compound; space group; case; functional; distance from the Ru atom to its nearest neighbour, N (charge -3) [Å]; displacement of the Ru atom from the lattice site (charge -3) [Å]; distance from the Ru atom to its nearest neighbour, N (charge -4) [Å]; displacement of the Ru atom from the lattice site (charge -4) [Å]
orthorhombic Si2CN4; Aea2; ruthenium at the carbon position (Ru_C); DFT-r2SCAN; 1.87; 1.78; 1.91; 1.79